{"compound": "TaNb2WC4", "space_group": "R3m", "system": "on the lattice of ZrNb2WC4", "method": "HSE12s", "average DOS within approximately ±0.2 eV of the Fermi level [states/eV per atom]": 0.304}
{"compound": "Ga₂AlB₂As₅", "space_group": "R3m", "system": "R3m-type order, 30% pairs of dissimilar atoms", "method": "HSE06", "E_rel (reference: R3m ordering, 40% unlike pairs) [meV per atom]": 1.979}
{"compound": "AsS", "space_group": "P63mc", "method": "HSE06+D3(BJ)", "remark": "doubtful: it includes the strain energy of another functional's geometry", "total-energy difference E − E_C2/c [meV per atom]": 683.3}
{"compound": "ThBi", "space_group": "R3̄m", "method": "HSEsol", "computed band gap E_g [eV]": 0.00}
{"compound": "HfRh6Ga", "space_group": "P4/mmm", "method": "r2SCAN", "ΔE_f [eV/atom]": -0.55}
{"compound": "Ca₃IrO₆", "space_group": "Fm3̄m", "method": "SCAN", "remark": "doubtful: a missing or small moment may come from starting with too little spin, or none", "average DOS within approximately ±0.2 eV of the Fermi level [states/eV per atom]": 0.664, "maximum spin magnetic moment on a single atom [μB]": 0.000}
{"compound": "LaCuO₃", "space_group": "Ama2", "method": "SevenNet-l3i5 (machine-learned potential)", "lowest zone-centre optic mode frequency (negative when imaginary) [cm⁻¹]": 98.81}
{"compound": "FeNi9Cu2", "space_group": "P4/mmm", "method": "PBEsol", "average DOS within approximately ±0.4 eV of the Fermi level [states/eV per atom]": 1.183, "degree of spin polarisation around E_F [%]": -50.91, "maximum spin magnetic moment on a single atom [μB]": 2.742}